First-principles data

At the r2SCAN+U level, IrCu2Ba2O6 [C2/m] shows a barium 5p occupation number per atom of 5.9, a barycentre of the filled part of the Ba 5p band referenced to the valence band edge Ev of -12.17 eV, a copper 3d occupation number per atom of 9.6, a barycentre of the filled part of the Cu 3d band referenced to the valence band edge Ev of -2.68 eV, an iridium 5d occupation number per atom of 6.2 and a barycentre of the filled part of the Ir 5d band referenced to the valence band edge Ev of -4.90 eV.

According to r²SCAN, MoRb3N3 [Cmcm] has a rubidium 4p occupation number per atom of 6.0, a barycentre of the filled part of the Rb 4p band referenced to the valence band edge Ev of -11.28 eV, a molybdenum 4d occupation number per atom of 4.1, a barycentre of the filled part of the Mo 4d band referenced to the valence band edge Ev of -3.12 eV, a nitrogen 2p occupation number per atom of 4.3 and a barycentre of the filled part of the N 2p band referenced to the valence band edge Ev of -1.64 eV.

According to r2SCAN+rVV10, C9H15N3O6S [P-1] has a carbon 2p occupation number per atom of 2.5, a barycentre of the filled part of the C 2p band referenced to the valence band edge Ev of -5.80 eV, a hydrogen 1s occupation number per atom of 0.5, a barycentre of the filled part of the H 1s band referenced to the valence band edge Ev of -7.19 eV, an oxygen 2p occupation number per atom of 4.8 and a barycentre of the filled part of the O 2p band referenced to the valence band edge Ev of -3.37 eV.

At the r²SCAN level, AlTa4C2As [P-6m2] shows a tantalum 5d occupation number per atom of 4.0, a tantalum 5d band centre (filled states only, Fermi level at zero) of -3.84 eV, an aluminum 3p occupation number per atom of 2.2, an aluminum 3p band centre (filled states only, Fermi level at zero) of -3.33 eV, a carbon 2p occupation number per atom of 3.3 and a carbon 2p band centre (filled states only, Fermi level at zero) of -5.35 eV.